Within harmonic transition-state theory on optB88-vdW//rev-vdW-DF2, CHCHCHC* → CHCHC* + CH* on Ru(0001) (remark: the same calculation in rev-vdW-DF2 missed its lab check on barriers) is found to have a log10 k<sub>fwd</sub> (s⁻¹) at 200 °C of 4.3, a log10 k<sub>fwd</sub> (s⁻¹) at 300 °C of 5.8, a log10 k<sub>fwd</sub> (s⁻¹) at 400 °C of 6.9 and a log10 of the reverse rate coefficient in s⁻¹ per surface site at 300 °C, for unit coverages of the reacting species of 4.9.
Within harmonic transition-state theory on optB88-vdW//rev-vdW-DF2, CC(O)CHCO* → CHC(C)O* + CO* on Mo(111) (remark: the same calculation in rev-vdW-DF2 missed its lab check on barriers) is found to have a log10 k<sub>fwd</sub> (s⁻¹) at 200 °C of 4.7, a log10 k<sub>fwd</sub> (s⁻¹) at 300 °C of 6.2, a log10 k<sub>fwd</sub> (s⁻¹) at 400 °C of 7.2 and a log10 of the reverse rate coefficient in s⁻¹ per surface site at 300 °C, for unit coverages of the reacting species of 4.8.
Within harmonic transition-state theory on r²SCAN+rVV10//rev-vdW-DF2, *CH<sub>2</sub>CHCH<sub>2</sub> → *CH<sub>2</sub>CHCH + *H over Ir(111) (remark: the same calculation in rev-vdW-DF2 missed its lab check on barriers) is found to have a log10 k<sub>fwd</sub> (s⁻¹) at 200 °C of 9.0, a log10 k<sub>fwd</sub> (s⁻¹) at 300 °C of 9.6, a log10 k<sub>fwd</sub> (s⁻¹) at 400 °C of 10.0 and a log10 of the reverse rate coefficient in s⁻¹ per surface site at 300 °C, for unit coverages of the reacting species of 7.4.
the reaction TiCl4* + SiH3* → TiCl3* + SiH3Cl* on Si-terminated C49-TiSi2(021) (axes a < c < b) was studied in harmonic transition-state theory on rev-vdW-DF2 (remark: this method missed its lab check on barriers; a lower minimum lies just before the saddle; DFT didn't follow the whole path), where its log₁₀(k<sub>1</sub>/s⁻¹), forward step, per site with θ = 1 for each adsorbed reactant, T = 200 °C equals 4.3, its log₁₀(k<sub>1</sub>/s⁻¹), forward step, per site with θ = 1 for each adsorbed reactant, T = 300 °C equals 5.6 and its log₁₀(k<sub>1</sub>/s⁻¹), forward step, per site with θ = 1 for each adsorbed reactant, T = 400 °C equals 6.6.
Within harmonic transition-state theory on r²SCAN+rVV10//rev-vdW-DF2, the reaction AlH3(N(CH3)3)* → AlH2(N(CH3)3)* + H* on Al/Ir-terminated IrAl(110) (remark: the same calculation in rev-vdW-DF2 missed its lab check on barriers; it probably has a faster way to split) is found to have a log10 k<sub>fwd</sub> (s⁻¹) at 200 °C of 11.7, a log10 k<sub>fwd</sub> (s⁻¹) at 300 °C of 12.0, a log10 k<sub>fwd</sub> (s⁻¹) at 400 °C of 12.2 and a reactive sticking coefficient at 300 °C (log10) of 0.0.
Within harmonic transition-state theory on r²SCAN+rVV10//rev-vdW-DF2, the reaction NbF4* → NbF3* + F* on Si-terminated NbSi2(10-12) (remark: the same calculation in rev-vdW-DF2 missed its lab check on barriers; the surface itself rearranges) is found to have a log10 k<sub>fwd</sub> (s⁻¹) at 200 °C of 10.5, a log10 k<sub>fwd</sub> (s⁻¹) at 300 °C of 10.8, a log10 k<sub>fwd</sub> (s⁻¹) at 400 °C of 11.0 and a log10 of the reverse rate coefficient in s⁻¹ per surface site at 300 °C, for unit coverages of the reacting species of 6.9.
Within harmonic transition-state theory on r²SCAN+rVV10//rev-vdW-DF2, the surface reaction Ni(CH<sub>2</sub>CHCH<sub>2</sub>)<sub>2</sub>* → Ni(CH<sub>2</sub>CHCH<sub>2</sub>)(CH<sub>2</sub>CHCH)* + H* on the Ni-terminated δ-Ni<sub>2</sub>Si(100) surface (axes b < a < c) (remark: the same calculation in rev-vdW-DF2 missed its lab check on barriers) is found to have a log10 k<sub>fwd</sub> (s⁻¹) at 200 °C of 7.9, a log10 k<sub>fwd</sub> (s⁻¹) at 300 °C of 8.8, a log10 k<sub>fwd</sub> (s⁻¹) at 400 °C of 9.5, a log10 of the reverse rate coefficient in s⁻¹ per surface site at 300 °C, for unit coverages of the reacting species of 8.3 and a reactive sticking coefficient at 300 °C (log10) of 0.0.
the surface reaction Ta(CH<sub>3</sub>)* + H* → Ta* + CH<sub>4</sub>* on the Si-terminated TaSi<sub>2</sub>(10-12) surface was studied in harmonic transition-state theory on RPBE//rev-vdW-DF2 (remark: the saddle is only one stage's, and another may be higher; DFT didn't follow the whole path), where its log₁₀(k<sub>1</sub>/s⁻¹), forward step, per site with θ = 1 for each adsorbed reactant, T = 200 °C equals 2.6, its log₁₀(k<sub>1</sub>/s⁻¹), forward step, per site with θ = 1 for each adsorbed reactant, T = 300 °C equals 4.4, its log₁₀(k<sub>1</sub>/s⁻¹), forward step, per site with θ = 1 for each adsorbed reactant, T = 400 °C equals 5.7 and its log10 of the reverse rate coefficient in s⁻¹ per surface site at 300 °C, for unit coverages of the reacting species equals 7.9.
Within harmonic transition-state theory on r²SCAN+rVV10//rev-vdW-DF2, acac(ads) + N<sub>2</sub>H<sub>4</sub>(ads) → Hacac(ads) + NH<sub>2</sub>NH(ads) on Rh(211) (Hacac: acetylacetone (enol), acac: acetylacetonate) (remark: the same calculation in rev-vdW-DF2 missed its lab check on barriers; a lower minimum lies just before the saddle; the slab's lower magnetic state isn't used) is found to have a log₁₀(k<sub>1</sub>/s⁻¹), forward step, per site with θ = 1 for each adsorbed reactant, T = 200 °C of 7.5, a log₁₀(k<sub>1</sub>/s⁻¹), forward step, per site with θ = 1 for each adsorbed reactant, T = 300 °C of 8.1 and a log₁₀(k<sub>1</sub>/s⁻¹), forward step, per site with θ = 1 for each adsorbed reactant, T = 400 °C of 8.6.
the reaction NiH(tmeda)Cl* + H* → Ni(tmeda)Cl* + H2* on Al/Ni-terminated NiAl(110) (tmeda: tetramethylethylenediamine) was studied in harmonic transition-state theory on optB88-vdW//rev-vdW-DF2 (remark: the same calculation in rev-vdW-DF2 missed its lab check on barriers; only an estimate, as no saddle converged; further bonds break past the saddle), where its log₁₀(k<sub>1</sub>/s⁻¹), forward step, per site with θ = 1 for each adsorbed reactant, T = 200 °C equals 2.9, its log₁₀(k<sub>1</sub>/s⁻¹), forward step, per site with θ = 1 for each adsorbed reactant, T = 300 °C equals 4.9, its log₁₀(k<sub>1</sub>/s⁻¹), forward step, per site with θ = 1 for each adsorbed reactant, T = 400 °C equals 6.3 and its log10 of the reverse rate coefficient in s⁻¹ per surface site at 300 °C, for unit coverages of the reacting species equals 7.3.
ligand loss from adsorbed Al(CH<sub>3</sub>CH(CH<sub>2</sub>)CH<sub>3</sub>) yielding one Al adatom and adsorbed CH<sub>3</sub>CH(CH<sub>2</sub>)CH<sub>3</sub> on Al-terminated RuAl(100) was studied in harmonic transition-state theory on rev-vdW-DF2 (remark: this method missed its lab check on barriers), where its log10 k<sub>fwd</sub> (s⁻¹) at 200 °C equals 11.2, its log10 k<sub>fwd</sub> (s⁻¹) at 300 °C equals 11.4, its log10 k<sub>fwd</sub> (s⁻¹) at 400 °C equals 11.6 and its log10 of the reverse rate coefficient in s⁻¹ per surface site at 300 °C, for unit coverages of the reacting species equals 9.0.
Within harmonic transition-state theory on RPBE//rev-vdW-DF2, the reaction SiCl2CH3* → CH3* + SiCl2* on Si-terminated tetragonal WSi2(112) (remark: only an estimate, as no saddle converged) is found to have a log10 k<sub>fwd</sub> (s⁻¹) at 200 °C of -1.8, a log10 k<sub>fwd</sub> (s⁻¹) at 300 °C of 0.6, a log10 k<sub>fwd</sub> (s⁻¹) at 400 °C of 2.3 and a log10 of the reverse rate coefficient in s⁻¹ per surface site at 300 °C, for unit coverages of the reacting species of 0.5.
Within harmonic transition-state theory on RPBE//rev-vdW-DF2, COOH* → CO* + OH* on Co(0001) (remark: the saddle is mainly another motion than the bond's breaking) is found to have a log10 k<sub>fwd</sub> (s⁻¹) at 200 °C of 10.3, a log10 k<sub>fwd</sub> (s⁻¹) at 300 °C of 10.8, a log10 k<sub>fwd</sub> (s⁻¹) at 400 °C of 11.2 and a log10 of the reverse rate coefficient in s⁻¹ per surface site at 300 °C, for unit coverages of the reacting species of 1.6.
the reaction Sc(C2H5)Br2* → Sc(C2H4)Br2* + H* on Al/Sc-terminated Al3Sc(111) was studied in harmonic transition-state theory on optB88-vdW//rev-vdW-DF2 (remark: the same calculation in rev-vdW-DF2 missed its lab check on barriers; the barrier may be too low, as DFT didn't follow the whole path), where its log10 k<sub>fwd</sub> (s⁻¹) at 200 °C equals 5.7, its log10 k<sub>fwd</sub> (s⁻¹) at 300 °C equals 7.0, its log10 k<sub>fwd</sub> (s⁻¹) at 400 °C equals 7.9 and its log10 of the reverse rate coefficient in s⁻¹ per surface site at 300 °C, for unit coverages of the reacting species equals 7.6.
*SiHBr → *SiH + *Br over W(110) was studied in harmonic transition-state theory on RPBE//rev-vdW-DF2, where its log10 k<sub>fwd</sub> (s⁻¹) at 200 °C equals 6.4, its log10 k<sub>fwd</sub> (s⁻¹) at 300 °C equals 7.4, its log10 k<sub>fwd</sub> (s⁻¹) at 400 °C equals 8.2 and its log10 of the reverse rate coefficient in s⁻¹ per surface site at 300 °C, for unit coverages of the reacting species equals 1.4.
the elementary step CHCCH* → CHC* + CH* over the Si termination of hexagonal MoSi<sub>2</sub>(10-11) was studied in harmonic transition-state theory on r²SCAN+rVV10//rev-vdW-DF2 (remark: the same calculation in rev-vdW-DF2 missed its lab check on barriers), where its log10 k<sub>fwd</sub> (s⁻¹) at 200 °C equals -6.8, its log10 k<sub>fwd</sub> (s⁻¹) at 300 °C equals -3.3, its log10 k<sub>fwd</sub> (s⁻¹) at 400 °C equals -0.8 and its log10 of the reverse rate coefficient in s⁻¹ per surface site at 300 °C, for unit coverages of the reacting species equals -1.8.
Within harmonic transition-state theory on optB88-vdW//rev-vdW-DF2, the reaction SiH3N(CH3)2* → SiH2N(CH3)2* + H* on Co/Si-terminated CoSi(100) precovered with 1.3 iPr-amd per nm² (1.56 nm² cell, iPr-amd: N,N'-diisopropylacetamidinate) (remark: the same calculation in rev-vdW-DF2 missed its lab check on clean surfaces' barriers; it may split as it lands; may be too fast, as any rise to the separated fragments isn't counted) is found to have a log10 k<sub>fwd</sub> (s⁻¹) at 200 °C of 12.6, a log10 k<sub>fwd</sub> (s⁻¹) at 300 °C of 12.7 and a log10 k<sub>fwd</sub> (s⁻¹) at 400 °C of 12.8.
Within harmonic transition-state theory on rev-vdW-DF2, the reaction cyclo[C(CH2CH3)(SiCl)CHCHCHCH]* → cyclo[C(CH2CH3)(Si)CHCHCHCH]* + Cl* on Si-terminated CoSi2(111) (remark: this method missed its lab check on barriers; the saddle has no imaginary mode on a rigid slab; a lower path, on which other bonds change too, may exist; the barrier may be too low, as DFT didn't follow the whole path) is found to have a log10 k<sub>fwd</sub> (s⁻¹) at 200 °C of 3.1, a log10 k<sub>fwd</sub> (s⁻¹) at 300 °C of 4.8, a log10 k<sub>fwd</sub> (s⁻¹) at 400 °C of 6.0 and a log10 of the reverse rate coefficient in s⁻¹ per surface site at 300 °C, for unit coverages of the reacting species of 3.6.
Within harmonic transition-state theory on rev-vdW-DF2, CHCHO* → HCO* + CH* on Ni(111) (remark: this method missed its lab check on barriers) is found to have a log10 k<sub>fwd</sub> (s⁻¹) at 200 °C of 4.8, a log10 k<sub>fwd</sub> (s⁻¹) at 300 °C of 6.2, a log10 k<sub>fwd</sub> (s⁻¹) at 400 °C of 7.2 and a log10 of the reverse rate coefficient in s⁻¹ per surface site at 300 °C, for unit coverages of the reacting species of 6.5.
Within harmonic transition-state theory on rev-vdW-DF2, SiH<sub>2</sub>OCH(CH<sub>2</sub>N(CH<sub>3</sub>)<sub>2</sub>)(CH<sub>3</sub>)* → SiHOCH(CH<sub>2</sub>N(CH<sub>3</sub>)<sub>2</sub>)(CH<sub>3</sub>)* + H* on the Ni/Si-terminated NiSi(111) surface (remark: this method missed its lab check on barriers; the barrier may be too low, as DFT didn't follow the whole path) is found to have a log10 k<sub>fwd</sub> (s⁻¹) at 200 °C of 10.5, a log10 k<sub>fwd</sub> (s⁻¹) at 300 °C of 11.0 and a log10 k<sub>fwd</sub> (s⁻¹) at 400 °C of 11.3.